First-principles data

According to r²SCAN, Pd3Pt4Zn (C2/m) has a shear elastic modulus of 59 GPa and an elastic modulus (E) of 164 GPa.